First-principles data

At the PBE0-D3(BJ) level, gaseous [Y(SMe)3]2 shows a shortest Y-S distance (centre to ligand) of 2.534 Å, a longest Y-S distance (centre to ligand) of 2.769 Å, an intrinsic atomic orbital charge on the central Y of 0.94 e, a Bader charge on the central Y of 1.97 e and a distance between the two central atoms of 3.187 Å.